Crystal, System, Theory, Remark, "log₁₀ of the equilibrium fractional surface coverage of the undissociated molecule at 250 °C, reactions excluded"
"methyl-terminated amorphous SiO2 with residual OH (2.8 Si-CH3 and 1.4 OH per nm²), a model of SiOCH", "(diethylamino)trimethylsilane adsorbed, surface cell area 1.45 nm², p = 10 Pa", transition-state theory on ωB97M-V//r2SCAN+rVV10, not checked against measurements; one patch of a glass that a learned potential made; the slab may have a lower form, -7.0